DFT results

We ran DFT-LDA on the (001) surface of GdP (space group Fm-3m) (11.3 Å film) and found that its electron work function is 4.16 eV. When Fe$_{6}$CoGe (space group C2/m, no. 12) is calculated with r²SCAN, the volume per atom is 11.8 A^3/atom. We ran MACE-MPA-0 (machine-learned potential) on CsNaPH(11-20) (space group P3m1, no. 156) (20.3 Å film) and found that its γ$_{surf}$ is 0.29 J/m². We ran SevenNet-l3i5 (machine-learned potential) on Ta$_{2}$RuCo$_{3}$Ni$_{2}$ (space group Cmmm, no. 65) and found that its volume per atom is 12.7 A^3/atom. When the (001) surface of Ti2Sn (space group Cmcm) (6.6 Å film) is calculated with HSE, the electron work function is 4.26 eV. When VPd$_{3}$(111) (space group Pm-3m, no. 221) (8.9 Å film) is calculated with HSE (remark: doubtful: it includes the strain energy of another functional's geometry), the γ$_{surf}$ is 1.22 J/m². When NaTaOCl4 (space group C2/m) is calculated with HSE06+D3, the volume per atom is 23.3 A^3/atom. We ran r²SCAN on Rb$_{2}$MgZn$_{2}$Se$_{4}$(010) (space group C2/m, no. 12) (6.0 Å film) and found that its ionisation energy is 3.77 eV. When Zr$_{5}$Sc$_{3}$Pb$_{8}$ (space group Cm, no. 8) is calculated with HSE, the calculated energy gap is 0.00 eV. When Ba$_{5}$Mg$_{4}$In$_{4}$(101) (space group C2/m, no. 12) (9.4 Å film) is calculated with AM05 (remark: doubtful: it includes the strain energy of another functional's geometry), the γ$_{surf}$ is 0.61 J/m². When a neutral arsenic vacancy (site 3 of 3) in InAl$_{6}$P$_{4}$As$_{3}$ (space group R3m, no. 160) (42-atom cell, from the pure elements) is calculated with HSE (remark: doubtful: it includes the strain energy of another functional's geometry), the formation energy is 4.51 eV. When neutral antisite indium on the gold sublattice (site 2 of 2) in Au$_{4}$InSb (space group P2/c, no. 13) (24-atom cell) is calculated with HSEsol, the density of states within about 0.4 eV of the Fermi energy is 0.300 states/eV per atom. We ran optB88-vdW on the (10-11) surface of Pt2Ag3 (space group R-3m) (4.8 Å film) and found that its density of states within about 0.2 eV of the Fermi energy is 0.522 states/eV per atom. We ran optB88-vdW on a neutral Rh vacancy (11-fold site) in ScRh6As4 (space group P-6m2) (33-atom cell) and found that its density of states within about 0.4 eV of the Fermi energy is 0.532 states/eV per atom. When a (11-20) slab of AuBi$_{2}$As (about 10 Å thick (on the ordered crystal's own axes), with Ni for the outermost Au) is calculated with GGA-PBEsol (remark: doubtful), the density of states within about 0.2 eV of the Fermi energy is 0.602 states/eV per atom. We ran SevenNet-l3i5 (machine-learned potential) on CrFe$_{2}$Al(110) (space group P4/mmm, no. 123) (3.9 Å film) and found that its γ$_{surf}$ is 2.20 J/m². When KLaSSe (space group R3m) is calculated with DFT-LDA, the reciprocal of the direction-averaged inverse hole effective mass is 0.712 m_0. When CaPt$_{2}$GaSn (space group P4/nmm, no. 129) is calculated with GGA-PBEsol, the volume per atom is 20.0 A^3/atom. We ran r²SCAN on Ba$_{2}$Pt$_{5}$Cu$_{5}$ (space group Pmmm, no. 47) and found that its cell length a is 4.090 Å, its unit-cell edge length b is 5.570 Å and its c lattice constant is 9.350 Å. We ran M05 on Ag$_{2}$TeS$_{2}$Se (space group Cc, no. 9) and found that its calculated widest band gap in the vicinity of the Fermi level is 3.339 eV and its calculated gap between the highest occupied and lowest unoccupied levels is 3.339 eV. We ran rev-vdW-DF2 on a 2D sheet of NbW$_{3}$S$_{7}$Se (space group Cm, no. 8) (2 layers) (remark: doubtful) and found that its electron work function is 5.98 eV. When In2Ga2AsSb3 (space group P3m1) is calculated with DFT-LDA (remark: doubtful: it includes the strain energy of another functional's geometry), the formation energy per atom is -0.06 eV/atom. We ran r²SCAN on N substituting for Te (3-fold site) in Mo3Te4 (space group R-3) (1 in 16) and found that its energy of substitution is 0.90 eV. When the (100) face of strontium molybdate(VI) (SrMoO$_{4}$) (space group Cmcm, no. 63) (11.4 Å film) is calculated with SevenNet-l3i5 (machine-learned potential), the γ$_{surf}$ is 0.21 J/m².